Simulation summary

We ran r2SCAN on a freestanding 0.49-nm-thick (100)-oriented thin film of PtAl (P2_13) (4 atomic layers, both surfaces Al/Pt-terminated and cut 0.92 Å above the next Al/Pt plane, T = 300 K, transport along the lower-conductivity in-plane <100> direction) (remark: not checked against measurements) and found that its ballistic Landauer conductance per width is 3.99 G₀/nm, its ballistic conductance per unit cross-sectional area is 0.633 ×10¹⁵ S/m², its conductance per unit cross section relative to bulk in the ballistic limit is 3.13 and its conductivity ratio σ/σ_bulk assuming equal, constant relaxation times is 4.02.

We ran r2SCAN on a freestanding 0.68-nm-thick (110)-oriented thin film of MoSi2 (I4/mmm) (3 layers of atoms, upper face decorated with ordered chlorine adatoms (5.6 nm⁻²), J ∥ [1-10], T = 300 K) (remark: not checked against measurements) and found that its ballistic Landauer conductance per width is 5.54 G₀/nm, its ballistic conductance per unit cross-sectional area is 0.632 ×10¹⁵ S/m², its conductance per unit cross section relative to bulk in the ballistic limit is 5.62, its conductivity ratio σ/σ_bulk assuming equal, constant relaxation times is 3.05 and its ballistic conductance ratio G/G_clean (same crystallographic direction) is 0.968.

We ran r2SCAN on a freestanding 3.04-nm-thick (100)-oriented thin film of Rh (Fm-3m) (16 ML, T = 300 K, I ∥ [001]) (remark: not checked against measurements) and found that its ballistic Landauer conductance per width is 73.0 G₀/nm, its ballistic conductance per unit cross-sectional area is 1.86 ×10¹⁵ S/m², its conductance per unit cross section relative to bulk in the ballistic limit is 0.781 and its conductivity ratio σ/σ_bulk assuming equal, constant relaxation times is 0.624.

When a freestanding 0.68-nm-thick (110)-oriented thin film of Ir (Fm-3m) (5 ML, T = 300 K, I ∥ [1-10]) is calculated with PBEsol + non-self-consistent spin-orbit coupling on rescaled r2SCAN geometries (remark: not checked against measurements; functionals differ widely on its moments), the ballistic conductance per unit width at E − E_F = -0.2 eV is 10.9 G₀/nm, the ballistic conductance per unit width at E − E_F = -0.1 eV is 11.9 G₀/nm, the ballistic conductance per unit width at E − E_F = +0.1 eV is 12.6 G₀/nm and the ballistic conductance per unit width at E − E_F = +0.2 eV is 12.6 G₀/nm.